Computed values

formula; space group; method; maximum longitudinal piezoelectric modulus e [C/m²]; max. longitudinal piezo coefficient d [pC/N]; maximum shear piezoelectric charge constant [pC/N]; hydrostatic piezoelectric strain coefficient (magnitude) [pC/N]; longitudinal g_max [mV m/N]; maximum thickness-mode electromechanical coupling coefficient k_t² [%]
MgS; R3m, No. 160; r2SCAN meta-GGA; 0.51; 9.3; 13.2; 0.6; 144; 4.7
ZnTeO4; Pnc2; r2SCAN meta-GGA; 0.52; 1.9; 4.4; 1.4; 15.1; 0.6
Ga4Sb3As; P-43m, No. 215; r2SCAN+rVV10 and r2SCAN; 0.30; 3.2; 5.5; 0.0; 21.6; 0.5
ZrGeTeSe3; Cmc2_1, No. 36; r2SCAN+rVV10 and r2SCAN; 0.18; 4.9; 10.1; 3.8; 52.1; 0.7
ScInS2; R3m, No. 160; r2SCAN meta-GGA; 4.18; 40.0; 42.6; 59.9; 43.5; 13.3
sillenite-type Bi12TiO20; -; r2SCAN meta-GGA; 1.44; 30.4; 52.7; 0.0; 70.1; 5.7
rhombohedral WS2; -; r2SCAN+rVV10 and r2SCAN; 0.35; 1.8; 3.6; 1.7; 36.5; 0.4
Zr2FePdBi2; I-42d, No. 122; r2SCAN meta-GGA; 1.26; 13.9; 38.4; 0.0; 43.2; 2.8
Zn2GeSiN4; P2_1, No. 4; r2SCAN meta-GGA; 0.76; 2.5; 3.7; 0.2; 26.7; 1.5
Cu2GaBS4; I-4; r2SCAN meta-GGA; 0.08; 0.8; 2.5; 0.0; 9.3; 0.0
Mg3HgTe4; P-43m, No. 215; r2SCAN+rVV10 and r2SCAN; 0.16; 4.2; 7.2; 0.0; 46.7; 0.4
half-Heusler HoAuSn; -; r2SCAN meta-GGA; 0.45; 4.2; 7.3; 0.0; 22.9; 0.7